DFT results

In<sub>2</sub>TeSe<sub>2</sub> [#9] by r2SCAN with spin-orbit coupling -> Rashba parameter at the conduction band minimum (r2SCAN) 0.29 eV Å, fraction of the CBM spin texture along a single axis (r2SCAN) 79 %, overall uniaxial spin fraction at the conduction band minimum in r²SCAN 79 %, valley splitting at the valence band maximum (r2SCAN) 0.000 meV
Pt<sub>2</sub>TeIBr [#44] by r2SCAN+D4 -> mass per unit volume 8.40 g/cm³, energy relative to competing phases 39 meV atom⁻¹